DFT results

| compound | system | functional | remark | result |
|---|---|---|---|---|
| a-InGaZnO₄ at a low density of 4.75 g/cm³ | O atom (bonded to 1 Ga and 2 Zn; 3.97 Å from the defect) at interstitial H (charge +1; as a hydroxyl; nearest metals Ga at 2.4 Å, Zn at 2.6 Å, Ga at 3.2 Å, In at 3.2 Å and Ga at 3.4 Å) | LAK on r2SCAN geometries | such values missed their lab check; a learned potential made the glass; includes a lasting rearrangement of the glass | NQCC C_Q for ¹⁷O 4.26 MHz |
| amorphous InGaZnO_x (In/Ga/Zn molar ratio 2/2/1) | O atom (bonded to 2 In and 1 Ga at 1.85 to 2.15 Å), defect-free, melt-quenched sample 6 | HSE06 on r2SCAN geometries | such values missed their lab check; a learned potential made the glass | NQCC C_Q for ¹⁷O 3.05 MHz |
| amorphous InZnO_x (In/Zn = 2/1) | O atom (bonded to 2 In and 2 Zn; 3.74 Å from the defect) at an O vacancy holding one H (charge +1; as H on metal; the missing O was bonded to 3 In and 1 Zn; nearest metals Zn at 2.2 Å, In at 2.2 Å, In at 2.3 Å, In at 2.3 Å and Zn at 3.4 Å) | r2SCAN meta-GGA | such values missed their lab check; a learned potential made the glass | NQCC C_Q for ¹⁷O 2.29 MHz; asymmetry parameter of the nuclear quadrupole interaction 0.39 |
| amorphous InGaZnO_x (In/Ga/Zn molar ratio 5/1/6) | O atom (bonded to 4 In; 3.00 Å from the defect) at an O vacancy holding one H (charge +1; as H on metal; the missing O was bonded to 3 In; nearest metals In at 2.1 Å, In at 2.3 Å, In at 2.6 Å, In at 2.9 Å and In at 3.3 Å) | r2SCAN meta-GGA | such values missed their lab check; a learned potential made the glass | NQCC C_Q for ¹⁷O -1.62 MHz; asymmetry parameter of the nuclear quadrupole interaction 0.51 |
| amorphous InGaZnO_x (In/Ga/Zn molar ratio 1/3/2) | O atom (bonded to 1 Ga and 2 Zn at 1.80 to 2.02 Å), defect-free, melt-quenched sample 1 | r2SCAN with semicore states | such values missed their lab check; a learned potential made the glass | NQCC C_Q for ¹⁷O 4.58 MHz |
| amorphous InGaZnO_x (In/Ga/Zn molar ratio 1/1/4) | O atom (bonded to 1 In, 1 Ga and 1 Zn; 3.45 Å from the defect) at interstitial H (charge -1; as a hydroxyl; nearest metals Zn at 2.5 Å, Zn at 2.6 Å, In at 2.7 Å, In at 2.8 Å and Zn at 2.9 Å) | LAK on r2SCAN geometries | such values missed their lab check; a learned potential made the glass; it may ionize in a larger cell; metals trap two of the electrons, and in HSE06 such forms are almost never as stable as charge +1 | NQCC C_Q for ¹⁷O -3.77 MHz |
| amorphous InGaO_x (In/Ga = 3/1) | O atom (bonded to 2 In and 2 Ga; 3.00 Å from the defect) at an O vacancy (charge +2; the missing O was bonded to 2 In and 1 Ga; nearest metals In at 2.1 Å, Ga at 2.4 Å, In at 2.8 Å, In at 3.1 Å and In at 3.5 Å) | LAK on r2SCAN geometries | such values missed their lab check; a learned potential made the glass; includes a lasting rearrangement of the glass | NQCC C_Q for ¹⁷O 2.46 MHz |
| amorphous In-Ga-Zn oxide (In:Ga:Zn = 1:2:1) | O atom (bonded to 1 In, 2 Ga and 1 Zn; 2.86 Å from the defect) at an O vacancy holding one H (charge +1; as H on metal; the missing O was bonded to 1 In and 2 Ga; nearest metals Ga at 1.9 Å, In at 2.0 Å, Ga at 2.9 Å, In at 3.1 Å and Zn at 3.3 Å) | HSE06 on r2SCAN geometries | such values missed their lab check; a learned potential made the glass; includes a lasting rearrangement of the glass | NQCC C_Q for ¹⁷O 2.46 MHz |
| amorphous InGaZnO_x (In/Ga/Zn molar ratio 10/1/1) | O atom (bonded to 3 In and 1 Ga; 3.23 Å from the defect) at an O vacancy (charge 0; the missing O was bonded to 3 In; nearest metals In at 1.8 Å, In at 1.8 Å, In at 3.0 Å, In at 3.2 Å and In at 3.5 Å) | LAK on r2SCAN geometries | such values missed their lab check; a learned potential made the glass | NQCC C_Q for ¹⁷O -2.17 MHz |
| amorphous In2O3 | O atom (bonded to 3 In; 3.93 Å from the defect) at interstitial H (charge -1; as H on metal; nearest metals In at 1.9 Å, In at 2.0 Å, In at 2.9 Å, In at 3.0 Å and In at 3.2 Å) | LAK on r2SCAN geometries | such values missed their lab check; a learned potential made the glass; usually not the lowest form at this charge | NQCC C_Q for ¹⁷O 4.76 MHz |
| amorphous InGaZnO_x (In/Ga/Zn molar ratio 4/2/3) | O atom (bonded to 3 In and 1 Zn; 3.83 Å from the defect) at interstitial H (charge -1; as H on metal; nearest metals Zn at 1.6 Å, In at 2.1 Å, In at 2.9 Å, In at 3.0 Å and In at 3.1 Å) | HSE06 on r2SCAN geometries | such values missed their lab check; a learned potential made the glass; usually not the lowest form at this charge | NQCC C_Q for ¹⁷O 2.82 MHz |